## rutile MoO2 (P42/mnm)
HSEsol results
maximum local spin moment: 1.192 μ_B